Simulation summary

At the r2SCAN+rVV10 level, Fm-3m Ag(111) on R3m GeTe(11-20) (remark: this method failed a lab check: work of separation) shows a work of separation per unit area of 1.09 J m-2.
At the r2SCAN+rVV10 level, a film of HfC (100) (Fm-3m) on AgCd2GaS4 (100) (Pmn21), lattice match 2 (remark: this method failed a lab check: work of separation) shows a work of separation per unit area of 0.736 J m-2.
At the r2SCAN+rVV10 level, Im-3m Nb(110) on Ia-3 La2O3(110) shows a smallest cross-interface atomic separation of 2.01 Å and a dipole-induced potential shift at the interface of 3.51 eV.
According to r2SCAN+rVV10, Fm-3m Al(110) on P6/mmm ThIr5(10-10), fit 2 has a work of separation per unit area of 4.80 J m-2, a smallest cross-interface atomic separation of 2.39 Å and a Φ(film) − Φ(substrate) of -1.33 eV.
At the r2SCAN+rVV10 with HSE06 band edges level, SrCaSi (001) (Pnma) grown on MoTe2 (0001) (P63/mmc) shows a valence-band offset (film minus the substrate) of 0.762 eV and a conduction-band offset (film minus the substrate) of 0.394 eV.
According to r2SCAN+rVV10, Fm-3m NiSi2(110) on R3m InGaZnO4(11-20), fit 2 (remark: this method failed a lab check: work of separation) has a work of separation per unit area of 1.43 J m-2.
At the r2SCAN+rVV10 level, a film of PrCd (110) (Pm-3m) on Ag2F (10-10) (P-3m1) shows a work of separation per unit area of 3.10 J m-2, a smallest cross-interface atomic separation of 2.25 Å and a Φ(film) − Φ(substrate) of -1.58 eV.
According to r2SCAN+rVV10, Ag(111) on LiNbO3(11−20) (lithium niobate structure) has an interlayer distance at the interface of 2.25 Å.
At the r2SCAN+rVV10 with HSE06 band edges level, Fm-3m Rh(111) on P63/mmc YSF(0001) (remark: this method failed a lab check: a barrier's change between two metals on one substrate) shows an n-type barrier height of 1.57 eV and a p-type barrier height of 1.97 eV.
At the r2SCAN level, a Ta contact on InAlP2 (110) shows an interfacial energy of -0.262 J m-2.
At the r2SCAN+rVV10 level, P-3m1 ZrTe2(0001) on Cm AlGa3N4(010) [wurtzite (11-20)] (remark: this method failed a lab check: work of separation) shows a work of separation per unit area of 0.354 J m-2.
At the r2SCAN+rVV10 level, I4/mmm TiAl3(112) on P63/mmc Cr2AlC(0001) shows a work of separation per unit area of 5.10 J m-2, a smallest cross-interface atomic separation of 2.58 Å and a Φ(film) − Φ(substrate) of -0.493 eV.